| Formula | Symmetry | Case | Method | Theoretical band gap [eV] | expt. |
|---|---|---|---|---|---|
| rhombohedral barium titanate | - | -1.6% isotropic strain within the (0001) plane | GW (G₀W₀@PBE) | 4.11 | BaTiO3 (perovskite): band gap = 3.2 eV (approximate, undoped) |
| orthorhombic NaTaO3 | Pnma | at 4 GPa | HSE06@PBE | 4.67 | NaTaO3 (perovskite, Pnma) at ambient pressure: band gap = 4.0 eV (powder, solid-state synthesis at 850 °C) |
| molybdenum ditelluride | - | nanosheet | DFT-HSE06 | 1.53 | - |
| HfTiS4 | - | sheet, +1% biaxial strain in its plane | DFT-HSE06 | 1.37 | - |
| S$_{9}$SeZr$_{5}$ | P3m1 | - | PBE+D3(BJ) | 0.32 | - |
| Cu2AuCl3 | P-3m1 | - | DFT (LDA) | 0.00 | - |
| HfZrSe4 | - | sheet, +2% biaxial strain in its plane | DFT-PBE | 0.65 | - |
| nickel arsenide | P6$_{3}$/mmc | starting from the wurtzite structure | DFT-PBEsol | 0.00 | band gap = 0 eV (niccolite, metallic, no gap) |
| HfZr3O8 | P-4m2 | - | HSE06@PBE | 6.14 | - |
| AlTaO4 | P1 | Cm order with 62% unlike pairs | DFT-HSE06 | 5.32 | - |
| RuBr3 | P63/mcm | +2.4% biaxial strain in the (0001) plane | r2SCAN+D3(BJ) | 0.00 | - |
| Cu3Au-type MnNi$_{3}$ | - | - | rSCAN | 0.00 | band gap = 0 eV (ordered fcc, metallic, no gap) |
| MoTe$_{4}$W | P$\bar{3}$m1 | +2% isotropic strain within the (0001) plane | HSE06@PBE | 1.03 | - |
| rorisite (CaClF) | - | - | DFT-HSE06 | 7.25 | - |
| F$_{3}$Hf$_{2}$N$_{3}$Pb$_{2}$ | Pmmm | - | DFT-PBE | 0.00 | - |
| BaHfO$_{6}$SrTi | Pmmm | ε_[001] = -1.5%, uniaxial | DFT-r2SCAN | 2.69 | - |